First-principles data

1. CeMg2Si2-type Pd2BaAs2, (001) surface: r2SCAN meta-GGA carbon adsorption energy calculated with the r²SCAN functional 3.63 eV, r2SCAN-calculated adsorption energy E_ads for CH3 1.23 eV, r²SCAN adsorption energy difference ΔE_C − ΔE_CH3 2.40 eV
2. trigonal AlCo3Fe2 (No. 164), (10-12) surface, slab: large: r2SCAN meta-GGA carbon adsorption energy calculated with the r²SCAN functional 1.777 eV, r2SCAN-calculated adsorption energy E_ads for CH3 0.19 eV, r²SCAN adsorption energy difference ΔE_C − ΔE_CH3 1.59 eV
3. Cu3Au-type Pt3Mg, (111) surface: r2SCAN meta-GGA carbon adsorption energy calculated with the r²SCAN functional 1.646 eV, r2SCAN-calculated adsorption energy E_ads for CH3 0.52 eV, r²SCAN adsorption energy difference ΔE_C − ΔE_CH3 1.13 eV
4. Heusler SnCuRh2 (No. 225), (110) surface: r2SCAN meta-GGA carbon adsorption energy calculated with the r²SCAN functional 1.734 eV, r2SCAN-calculated adsorption energy E_ads for CH3 0.62 eV, r²SCAN adsorption energy difference ΔE_C − ΔE_CH3 1.11 eV
5. PdAsSe (P213), (110) surface, slab: large: r2SCAN meta-GGA carbon adsorption energy calculated with the r²SCAN functional 3.92 eV